{"formula": "ZnNaP", "sg": "P63/mmc", "xc": "r²SCAN", "mass density [g/cc]": 3.32, "energy relative to competing phases [meV per atom]": -104, "cohesive energy per atom [eV/atom]": 2.53}